DFT results

TiAl3 (I4/mmm, no. 139), vacancy-assisted copper migration, on Al's site, paired with a vacancy of Al; optB86b-vdW on r2SCAN geometries (remark: the same calculation in r2SCAN missed its lab check); extrinsic diffusion activation energy (fixed vacancy concentration): 1.01 eV
ZrN (Fm-3m, no. 225), vacancy-assisted tungsten migration, on Zr's site, paired with a vacancy of Zr; PBEsol on r2SCAN geometries (remark: the same calculation in r2SCAN missed its lab check); extrinsic diffusion activation energy (fixed vacancy concentration): 3.93 eV
Ti2N (P4_2/mnm, no. 136), vacancy-assisted tungsten migration, on Ti's site, paired with a vacancy of Ti; optB86b-vdW on r2SCAN geometries (remark: the same calculation in r2SCAN missed its lab check); extrinsic diffusion activation energy (fixed vacancy concentration): 3.19 eV
Mo2N (I4_1/amd, no. 141), vacancy-assisted silicon migration, on Mo's site, paired with a vacancy of Mo; PBEsol on r2SCAN geometries (remark: the same calculation in r2SCAN missed its lab check; the host's order may not be its lowest; the perfect host can distort, which makes this less sure; may not be converged with the cell's size); extrinsic diffusion activation energy (fixed vacancy concentration): 2.33 eV